AlGa$_3$La$_2$Rh$_4$ (P$\bar{4}$m2), neutral Al on the Rh site (site 1 of 3), relative to the pure elements, supercell of 30 atoms / HSE06 hybrid DFT (remark: doubtful: it includes the strain energy of another functional's geometry) / defect formation enthalpy ΔH$_f$: 1.62 eV
CrFe$_2$Pt$_9$ (P4/mmm), neutral Cr on the Fe site, relative to the pure elements, supercell of 48 atoms / SevenNet-l3i5 (machine-learned potential) (remark: not the ground state) / defect formation enthalpy ΔH$_f$: -0.04 eV